With rev-vdW-DF2, we obtain for Ti(CH3CH(CH3)O)4 adsorbed on Al-terminated γ-TiAl(110) a nearest-neighbor distance from adsorbate Ti to surface Ti of 2.77 Å, a closest Ti(ads)–Al(surf) contact of 2.86 Å, a closest O(ads)–Al(surf) contact of 1.88 Å, an adsorbate C–C bond length of 1.52 Å, a longest intra-adsorbate Ti-O bond length of 2.06 Å and a carbon–oxygen bond length in the adsorbate of 1.45 Å.
With rev-vdW-DF2, we obtain for TiI4* on Al-terminated Al3Ti(110) a nearest-neighbor distance from adsorbate Ti to surface Ti of 2.85 Å, a closest Ti(ads)–Al(surf) contact of 3.04 Å, a closest I(ads)–Al(surf) contact of 2.73 Å and a titanium–iodine bond length in the adsorbate of 2.87 Å.
Calculations on Ti(N(CH3)2)2Cp adsorbed on Si-terminated C54-TiSi2(111) with rev-vdW-DF2 yield a nearest-neighbor distance from adsorbate Ti to surface Ti of 2.78 Å, a closest Ti(ads)–Si(surf) contact of 2.87 Å, a closest N(ads)–Si(surf) contact of 1.88 Å, a longest intra-adsorbate Ti-N bond length of 2.30 Å, a longest intra-adsorbate C-N bond length of 1.48 Å and a longest intra-adsorbate Ti-C bond length of 2.42 Å.